Computed values

AlCsH$_{6}$KNa (F$\bar{4}$3m) was studied in GGA-PBE (remark: doubtful: it includes the strain energy of another functional's geometry), where its energy of mixing from Cs2NaAlH6 and K2NaAlH6 in the Fm-3m structure equals 9.367 meV/atom.